Simulation summary

A manganese dopant on an iron site in IrFeO4 [I41md, tetragonal] (sublattice concentration 1/4) was studied in r2SCAN+rVV10 (remark: doubtful: the cells may be in different spin or electronic states, so their differences needn't come from the stated change), where its total magnetic moment per cell equals 3.39 μ_B.

Within r2SCAN+D3(BJ), a two-dimensional structure of SnAs [R3m, rhombohedral] (2 layers thick) is found to have an E_vac − E_VBM of 5.0 eV.